DFT results

Q: What does HSE06 give for the fluorine–fluorine complex (FO–FO) in anatase TiO2 (No. 141) (remark: shallow levels aren't counted)?
A: The only stable charge state is 2 e.

Task: estimate the HSE06 result for the cobalt–boron complex (Co_i–B_Si) in c-Si (remark: shallow levels aren't counted).
Answer: only stable charge state 0 e